With RPBE//r2SCAN+rVV10, we obtain for the reaction O-Sn(tBu)(NMe2)2* + NH3 → O-Sn(tBu)(NH2)(NMe2)* + HNMe2 (co-reactant's ligand exchange; following O-H* + Sn(tBu)(NMe2)3 → O-Sn(tBu)(NMe2)2* + HNMe2; the grafted Sn is bonded to one O of the surface) on α-cristobalite SiO₂(101) with a single-silanol density of 4.9 nm⁻² (computational cell spanning 1.63 nm^2) (remark: r2SCAN+rVV10 missed its lab check on barriers; a lower path may exist) a transition-state energy above the adsorbed reactants of 1.12 eV, an E(TS) − E(separated reactants) of 0.81 eV and a back-reaction barrier from the surface-bound products of 1.26 eV.